DFT results

formula	system	theory	remark	result
Sn at the Σ5 (210)[001] symmetric tilt grain boundary in fcc Rh	one solute atom per 0.81 nm²	r2SCAN meta-GGA	not checked against measurements; the host has moments that may be an artifact	solute energy at the most stable free-surface site on either side of the fracture, relative to substitutional solution in bulk Rh (negative = segregates) -1.87 eV
Cl dopant at the coincident-lattice interphase boundary between Rh(111) and body-centred cubic Ta(110)	1 solute per 0.75 nm², 6:5 surface unit cell match, twist angle 19.5°, Ta strain -0.4% and -2.4%	r2SCAN meta-GGA	not checked against measurements; an idealized interface, with no sites tried inside the Ta; the host has moments that may be an artifact; the conductor would break within itself first	segregation energy E_seg^surf for the Ta free surface exposed by fracture, measured from a substitutional bulk Rh site (< 0 if bound) -6.20 eV
Si at the Rh(111)/TiN(111) coincidence interface with N-terminated TiN	areal solute density 1/1.00 nm⁻², commensurate 16:13 surface cells, θ = 13.9°, ε(TiN) = -0.4%, -0.4%	r2SCAN meta-GGA	not checked against measurements; an idealized interface, with no sites tried inside the TiN; the host has moments that may be an artifact	solute free-surface segregation energy, TiN fracture surface vs bulk Rh substitutional site (negative if favourable) -0.24 eV
Sn at the coincidence interface of Rh(111) with Al-terminated α-Al2O3(0001)	one solute atom per 0.75 nm², matched at 3:1 surface cells, rotated by 30°, Al2O3 strained by -2.2% and -2.2%	r2SCAN meta-GGA	not checked against measurements; an idealized interface, with no sites tried inside the Al2O3; the cell's two interfaces act on each other across the thin layer; a lower structure may exist; a lower, rearranged form isn't counted; the host has moments that may be an artifact	ΔE_seg^s, bulk Rh substitutional site → Rh fracture surface (negative if segregation is favored) -1.35 eV
F at the Rh/β-Si3N4 coincidence phase boundary, (111) plane of Rh against (0001) plane of β-Si3N4	areal solute density 1/1.56 nm⁻², commensurate 25:3 surface cells, θ = 30°, ε(Si3N4) = 2%, 2%	r2SCAN meta-GGA	not checked against measurements; an idealized interface, with no sites tried inside the Si3N4; the host has moments that may be an artifact; may not be fully relaxed; includes a transfer of charge that parted faces wouldn't have	solute free-surface segregation energy, Si3N4 fracture surface vs bulk Rh substitutional site (negative if favourable) -5.54 eV
Al at the metal/ceramic-type coincidence boundary joining Rh(111) to the Si-terminated (111) face of 3C-SiC	areal solute density 1/0.75 nm⁻², commensurate 4:3 surface cells, θ = 30°, ε(SiC) = 0.7%, 0.7%	r2SCAN meta-GGA	not checked against measurements; an idealized interface, with no sites tried inside the SiC; the conductor would break within itself first; includes a transfer of charge that parted faces wouldn't have	solute free-surface segregation energy, SiC fracture surface vs bulk Rh substitutional site (negative if favourable) 0.75 eV